According to r²SCAN, Hf24GeSi7O64 in P-42m, tetragonal has an atomic volume of 11 Å^3/atom.
According to r²SCAN, BaGdCl5 in C2/c has an atomic volume of 26 Å^3/atom.